Simulation summary

crystal & symmetry & system & functional & remark & result \\
\hline
unsupported 5-cation-layer (111) slab cleaved from ferroelectric o-ZrO2 (Pca21) & - & polar axis c, with 1 × (F⁻ added on the positive face and H⁺ added on the negative face) per 46 Å² cell & one-shot HSE06 on r²SCAN+rVV10 orbitals and geometries & this method missed its lab check; sensitive to the arrangement of H; the k-mesh can miss a band edge & ionisation potential from the bulk valence band maximum at the positively polarised face 8.33 eV; ionization energy (IE) from the bulk VBM at the face with negative polarization charge 7.20 eV \\
SiHMe3 adsorbed on Ge(100)-(2×1), with one H on each dimer atom & - & coverage 0.78 per nm², intact & r²SCAN+rVV10 & not checked against measurements & adsorption energy, defined as E(adsorbate/surface) − E(surface) − E(free adsorbate) -0.30 eV \\
the gas-phase dissociation CuCl(N2) → Cu(N2) + Cl & - & - & CCSD(T)//ωB97X-D3(BJ) & not checked against measurements; a ligand is only loosely held, with no true bond & energy required to break the bond at T = 0 K 4.94 eV \\
orthorhombic Mo2C & Pbcn & vacancy-mediated cobalt diffusion, on Mo's site, paired with a vacancy of Mo, axes a < c < b & PBEsol on r²SCAN geometries & - & m_Co, lowest-energy state 0.0 μB \\